Calculated properties

| Formula | Method | Energy change from the start [eV] |
|---|---|---|
| Si: silicon with 1 F and 1 Sn added, and 3 Si removed, in charge state −1, structure 2808a6 | PBEsol | -0.96 |